Formula  Space group  System  Functional  Result
covellite CuS  -  phosphorus atom occupying a sulfur lattice site (PS) (4-fold site), 16.7% P  r2SCAN+D3(BJ)  electronic density of states near the Fermi level (within about 0.4 eV) 0.324 states/eV per atom
FeVO4  No. 119  tin atom occupying a vanadium lattice site (Sn(V)), 1 in 4  DFT-r2SCAN  cell spin magnetic moment 1 μB; maximum spin magnetic moment on a single atom 3.752 μB